First-principles data

Within r²SCAN with semicore states, an In atom (bonded to 6 O at 2.11 to 2.40 Å) in amorphous In-Ga-Zn oxide (In:Ga:Zn = 2:3:1) (defect-free, quenched sample 8) (remark: such values missed their lab check, which had only other elements; a learned potential made the glass) is found to have a quadrupole coupling C_Q of ¹¹⁵In of 266 MHz.
Within ωB97M-V//ωB97X-D3(BJ), the gas-phase oxidative addition of SiH₂Cl₂ to Mo(C₆H₆)(CO)₂ to form Mo(SiH₂Cl)(C₆H₆)Cl(CO)₂ (remark: this method missed its lab check on activation energies; part of the path wasn't followed, so the barrier may be higher) is found to have an activation enthalpy at 298 K (from separated reactants, singlet path) of -50.6 kJ/mol.
Within transition-state theory on HSE06//r²SCAN+rVV10 with r²SCAN+rVV10's prefactor, an isolated Mn adatom on F-covered Si(111) (F bound 1:1 to the top-layer Si atoms) (remark: the same calculation in r2SCAN+rVV10 missed its lab check on barriers; the program warned about an electronic state; functionals disagree on its spin; an idealized termination) is found to have a rate per path of hopping in the easiest direction (25 °C) of 1.6e+10 s⁻¹ and a rate per path of hopping in the easiest direction (100 °C) of 4.3e+10 s⁻¹.
N_O near the a-Al₂O₃/a-In₃GaZn₂O₈ interface (2.4 Å from interface 1 on the amorphous In₃GaZn₂O₈ side) was studied in HISS (remark: one site in one model; the glass itself may hold the carrier; includes a wider rearrangement of the stack; its depth differs with its charge; the same calculation in HSE06 missed its lab check), where its transition level above valence band of amorphous In3GaZn2O8 (+5/0) equals 2.28 eV.
Within CCSD(T)//ωB97X-D3(BJ), the gas-phase dissociative electron attachment e⁻ + Nb(vinyl)F4 → Nb(vinyl)F3 + F⁻ (remark: not checked against measurements) is found to have a thermochemical threshold energy at 0 K of 2.02 eV.
A Ga atom (bonded to 5 O; to 4 O without the defect; 2.38 Å from the defect) at interstitial H (charge -1; as a hydroxyl; nearest metals Ga at 2.4 Å, Ga at 2.7 Å, Ga at 2.7 Å, In at 2.7 Å and In at 2.8 Å) in amorphous In-Ga-Zn oxide (In:Ga:Zn = 1:3:2) was studied in DFT-r2SCAN (remark: such values missed their lab check; a learned potential made the glass; metals trap two of the electrons, and in HSE06 such forms are almost never as stable as charge +1), where its quadrupole coupling C_Q of ⁷¹Ga equals -11.9 MHz and its field-gradient asymmetry η equals 0.81.
Within ωB97X-D3(BJ), the reactant-side complex (gas-phase protolysis, Ti(NH₂)Br₃ + NH₃ → Ti(NH₂)₂Br₂ + HBr) (spin singlet) is found to have a Ti-Br distance (bond that the reaction breaks) of 2.39 Å, a Ti-Br Mayer bond order (bond that the reaction breaks) of 1.05, a H-N distance (bond that the reaction breaks) of 1.02 Å, a H-N Mayer bond order (bond that the reaction breaks) of 0.96, a Ti-N distance (bond that the reaction forms) of 2.30 Å and a Ti-N Mayer bond order (bond that the reaction forms) of 0.38.
CdTe:P (F-43m, N_P = 9.0×10²⁰ cm⁻³, 6.25% of Te sites) (periodically arranged neutral impurities, cell dimensions from r2SCAN+rVV10 for the undoped crystal, no spin-orbit interaction) was studied in DFT-r2SCAN (remark: not checked against measurements), where its dopant scattering potential for holes (rms matrix element times cell volume, between states 0.68 Å⁻¹ apart and 0.19 eV from the band edge) equals 60 eV Å³.
Within r²SCAN on r²SCAN+rVV10 geometries, a C atom (in a molecule with no bond to the surface; bonded to H, 2 C and Ru; one of 8 alike) of intact adsorbed Ru(EtCp)2 on hydroxylated (0001) surface of α-Al₂O₃ with a bridging OH density of 15.3 nm⁻² (adsorbed at an areal density of 0.73/nm²) is found to have a Bader charge of C (ground state) of -0.14 e, a Bader charge of C (with the core hole, counting its charge) of -1.22 e, an adsorbate's gain of Bader electrons with the core hole (which overstates the charge transfer) of 0.06 and a range of the initial-state C 1s shifts over the like atoms (highest less lowest) of 0.30 eV.
MgZnO₂ (Pmc2₁) with 3.12% H substitution for O (1.3×10²¹ cm⁻³) (ordered alloy, periodic array of neutral dopants, site beside 2 Mg and 2 Zn, at the undoped r2SCAN lattice, site symmetry m, no spin-orbit coupling) was studied in TASK on r²SCAN geometries (remark: not checked against measurements), where its computed band gap of the undoped host equals 3.779 eV.
Within DFT-r2SCAN, AlSb (F-43m) with C on 6.25% of the Sb sites (1.1×10²¹ cm⁻³) (periodic array of neutral dopants, at the undoped r2SCAN+rVV10 lattice, no spin-orbit coupling) (remark: not checked against measurements) is found to have a dopant scattering potential for holes (rms matrix element times cell volume, between states 0.72 Å⁻¹ apart and 0.22 eV from the band edge) of 140 eV Å³.
Within r²SCAN + one-dimensional multiphonon theory with HSE06 coupling, Be on Ga's site next to Mg on Ga's site in wurtzite GaN (P63mc) (net spin 1 μB at charge +1 and 0 μB at charge 0) (remark: one charge is never the lowest (negative U); the spin is unsure; one charge would lose its carrier to a band; from an extrapolated curve; such values missed their lab check badly, and real capture can be far faster) is found to have a direct multiphonon capture cross-section at 300 K (hole capture at charge 0) of 2.4e-20 cm².
gaseous Y(OH) (name: hydroxoyttrium) was studied in binary-encounter-Bethe (BEB) theory on G0W0 levels//ωB97X-D3(BJ) (remark: not checked against measurements), where its total electron-impact ionization cross section at 50 eV equals 8.68 Å², its total electron-impact ionization cross section at 70 eV equals 8.46 Å², its total electron-impact ionization cross section at 100 eV equals 7.81 Å², its total electron-impact ionization cross section at 200 eV equals 5.90 Å², its total electron-impact ionization cross section at 500 eV equals 3.39 Å² and its total electron-impact ionization cross section at 1000 eV equals 2.04 Å².
Mo substituting for Cu at the Σ5 (310)[001] symmetric tilt grain boundary in θ-CuAl2 (1.1 solute atoms per nm²) was studied in PBEsol + Landauer transport (remark: the same calculation in r2SCAN missed its lab check on pure metals' clean boundaries; may include another fault beside the boundary; a lower, rearranged form isn't counted; may not be converged), where its specific resistance added to the clean boundary's equals 0.317 fΩ m², its specific resistance equals 0.764 fΩ m², its mean electron reflection probability equals 42.2 % and its Landauer conductance per area equals 0.5526 ×10¹⁵ S/m².
CH₃OH* → CH₃O* + H* on Ir(111) already carrying 7.8 × 10¹⁴ CO/cm² (periodic surface cell of 1.03 square nanometres) was studied in harmonic transition-state theory on rev-vdW-DF2 (remark: this method missed its lab check on clean surfaces' barriers; the layer rearranges into a higher form than its reference, and a lower one may exist), where its log10 of the forward rate constant in s⁻¹ (200 °C) equals 6.5, its log10 of the forward rate constant in s⁻¹ (300 °C) equals 7.5, its log10 of the forward rate constant in s⁻¹ (400 °C) equals 8.3, its log10 of the backward rate constant in s⁻¹ (300 °C, per site at unit coverages) equals 8.6 and its log10 of the reaction probability per collision from the gas (300 °C, if the layer doesn't block it) equals -6.2.
a SiH₂I₂ adsorbate on Si-terminated NbSi₂(10-12) bearing 6.5 Br atoms nm⁻² (periodic surface cell of 1.53 square nanometres) was studied in rev-vdW-DF2 (remark: the surface itself rearranges), where its longest I-Si bond length within the adsorbate equals 2.46 Å and its longest Si-H bond length within the adsorbate equals 1.49 Å.
Within LC-ωPBE-D3(BJ)/SMD//B3LYP-D4 with no outer waters, the aqueous conversion of [Mn(C3H4N2)2(H2O)5]²⁺ (pentagonal bipyramidal, sextet, ligand bound by 2 ring N, protonated at ring N ×2) to [Mn(C3H4N2)2(H2O)3]²⁺ (trigonal bipyramidal, sextet, ligand bound by 2 ring N, protonated at ring N ×2) (balanced by liquid water; ligand, in any protonation state: pyrazole) (remark: not checked against measurements) is found to have a standard Gibbs energy change at 25 °C of -17.9 kJ/mol.
Within r²SCAN on HSE06 geometries, an O atom occupying an As lattice site next to a Sn atom occupying a Ga lattice site in GaAs (charge +1, spin 1/2, about C3v symmetry, nucleus: As with 4 Ga at 2.44 to 2.46 Å, 4.81 Å from the atom with the most spin, mean of 3 alike) (remark: this charge is never the stable one; the isotropic part lacks core polarization; in a test radical the isotropic part was over 25% off the all-electron value) is found to have an isotropic ⁷⁵As hyperfine coupling a of -2.64 MHz and an axial ⁷⁵As hyperfine coupling b (A∥ = a + 2b) of 1.07 MHz.
Within DFT-HSE06, a S atom occupying a Te lattice site in BiSbTe₃ (P2/m, no. 10) (ordered-alloy host, defect on the 2n Wyckoff position with 1 Sb and 2 Bi neighbours (mean distance 3.04 Å)) (remark: this method missed its lab check) is found to have an only stable charge of 0.00 e.
Within ωB97M-V//ωB97X-D3(BJ), gaseous Ti(N(CH3)2)2Cl is found to have a ground-state spin multiplicity of 2.
A surface O atom (bonded to H, and to Al of the adsorbate; accepting an H bond from O; 0.9 Å above the adsorbate-free surface's top heavy atom) beside reacted AlEt3 (split into C4H11AlO (with OH from the slab, with no bond to the surface) and C2H5 (on Si)) on Si0.5Ge0.5(100), with OH on each dimer's Si and H on its Ge, on alternate sides of the row (coverage 0.82 per nm²) was studied in r²SCAN+rVV10 (remark: one random arrangement of the alloy; other products may be lower), where its bond length O-H equals 0.97 Å, its bond length O-Al (to the adsorbate) equals 1.73 Å and its hydrogen-bond length from H to its acceptor (accepted from O) equals 1.63 Å.
The recoil ejection of HfCl4 from the surface of initially bare amorphous HfO2, then modified (O replaced by 2 Cl: 7.5 per nm²) (kick along the outward normal to the group HfCl4 as a whole with ligands that it shared with its neighbours, which has 2 Hf-Cl and 1 Cl-Hf bonds to the surface and whose Hf lies 1.39 Å below the highest atom, 1.19 nm² cell at 0 K, one trajectory after a recoil of 5.693 eV) was studied in r²SCAN molecular dynamics (remark: a learned potential made the glass), where its kinetic energy of the HfCl4 along the normal (at 251.04 fs) equals 1.93 eV, its kinetic energy of the HfCl4 along the normal (at 299.03 fs) equals 1.53 eV, its kinetic energy of the HfCl4 along the normal (at 353.03 fs) equals 1.41 eV, its kinetic energy of the HfCl4 along the normal (at 410.03 fs) equals 1.18 eV, its kinetic energy of the HfCl4 along the normal (at 470.03 fs) equals 1.01 eV and its kinetic energy of the HfCl4 along the normal (at 536.03 fs) equals 0.94 eV.
Within HSE06 ΔSCF on r²SCAN+rVV10 geometries, a surface In atom (bonded to 5 O; 1.5 Å below the adsorbate-free surface's top heavy atom) beside the adsorbed product of the step O-GaEt2* + H2O → O-GaEt(OH)* + C2H6 (earlier: GaEt3 binds at O-H and loses Et as C2H6) on hydroxylated bixbyite In2O3(111), with 3.4 bridging OH per nm² (coverage 0.56 per nm²) (remark: its lab check passed, but had no case like this; the product may have lower forms) is found to have a core-level In 3d5/2 binding-energy shift (relative to the substrate's own line) of 0.56 eV.
Ti-O bond breaking by OH⁻(aq) in TiO₂ modeled as a Ti(OH)₂F-OTi(OH)₃ cluster (hydrolysis reaction, 3 additional explicit waters, etchant concentration 1 mol/L) was studied in r²SCAN-D4/SMD//B3LYP-D4 (remark: this method missed its lab check; the metal has fewer neighbors than in many solids, so may react far more easily than its film; the metal may hold too few waters; ωB97M-V's barriers on metals are below measured ones; forms with a further bridge, which can be much lower, were left out), where its Gibbs energy barrier at 25 °C (largest rise from the reactants or any minimum reached first) equals 30.7 kJ/mol and its log10 of the Eyring rate per bond in s⁻¹ (25 °C, 1 mol/L of etchant) equals 7.4.